Calculated properties

We ran DFT-r2SCAN on substitutional N on the O site in amorphous Ga-Zn-O (Ga:Zn = 1:2) (charge 0, with N bonded to Zn at 1.87 Å, Ga at 1.90 Å, Zn at 2.02 Å, Zn at 2.05 Å) (remark: a learned potential made the glass) and found that its Bader charge of that N is -1.29 e.